{"formula": "ordered CuIn0.5Ga0.5O2 (11-20)", "sg": "#164", "case": "8.0 Å thick", "xc": "PBE", "VBM depth below vacuum [eV]": 4.66}